We ran r²SCAN (VASP, relaxed) on the As-on-Si defect in atomic layer 4 (site 1, next to 4 Si atoms) of the Si/amorphous Ti₀.₅₀Si₀.₅₀ junction, wide sample 1 and found that its segregation energy ΔE_seg vs. bulk is -0.622 eV, its change in electron Schottky barrier height is -0.0496 eV and its added volume ΔV from the dopant is -2.60 Å^3.
We ran r²SCAN (our DFT code, unrelaxed) on substitutional Ga on Si site 1 (3 Ge and 1 Si neighbors) in layer 3 of the a-Ti₀.₃₃(Si,Ge)0.67/Si₀.₅Ge₀.₅ interface (sample 4) and found that its segregation energy ΔE_seg vs. bulk is -0.396 eV and its change in electron Schottky barrier height is 0.492 eV.
When selenium incorporated in the film on the silicon site surrounded by 6 titanium and 2 silicon atoms (site 10) in sample 19 of silicon contacted with amorphous Ti₀.₅₀Si₀.₅₀ is calculated with PET-MAD (a learned potential, unrelaxed), the segregation energy ΔE_seg vs. bulk is -0.528 eV.
We ran HSE06+SOC on B for Si in plane 1 (site 1, with 1 Ti and 4 Si as neighbours) at a contact of amorphous Ti0.50Si0.50 on Si, sample 10 and found that its segregation energy ΔE_seg vs. bulk is -0.857 eV and its change in electron Schottky barrier height is 0.201 eV.
We ran r²SCAN (VASP, relaxed) on substitutional As on Si site 1 (1 Ge and 3 Si neighbors) in layer 4 of the a-Ti₀.₃₃(Si,Ge)0.67/Si₀.₅Ge₀.₅ interface (sample 4) and found that its segregation energy ΔE_seg vs. bulk is -0.242 eV, its change in electron Schottky barrier height is -0.562 eV and its added volume ΔV from the dopant is 3.40 Å^3.
We ran PET-MAD (a learned potential, unrelaxed) on Ga substituting for Si in plane 4 (site 1, 4 Si neighbors) at the a-Ti₀.₅₀Si₀.₅₀/Si interface, sample 3 and found that its segregation energy ΔE_seg vs. bulk is -0.215 eV.
We ran HSE06+SOC on S substituting for Si in plane 2 (site 1, 4 Si neighbors) at the a-Ti₀.₃₃Si₀.₆₇/Si interface, sample 1 and found that its segregation energy ΔE_seg vs. bulk is -1.54 eV and its change in electron Schottky barrier height is -0.475 eV.
We ran PET-MAD (a learned potential, unrelaxed) on S in a void of the film (site 3, with 3 Ti, 1 Ge and 3 Si as neighbours) at a contact of amorphous Ti0.50(Si,Ge)0.50 on Si0.5Ge0.5, sample 10 and found that its segregation energy ΔE_seg vs. bulk is 2.37 eV.
We ran r²SCAN (VASP, relaxed) on sample 4 of the contact of amorphous Ti₀.₃₃(Si,Ge)0.67 on Si₀.₅Ge₀.₅ with Ge replaced by Se at plane 5, site 3 (1 Ge and 3 Si neighbours) and found that its segregation energy ΔE_seg vs. bulk is -0.134 eV, its change in electron Schottky barrier height is -0.373 eV and its added volume ΔV from the dopant is 6.44 Å^3.